Calculated properties

- Zr2HfPbSi2O12 (C2): GGA-PBEsol (remark: doubtful: the cell and its end members may not have kept one structure) ZrHfSiO6–ZrPbSiO6 mixing energy (P2 endmembers as reference) -0.239 meV per atom